DFT results

According to PBEsol, ZrTiCoPd (110) (space group P4mm) (8.3 Å film) has a work function Φ of 3.93 eV.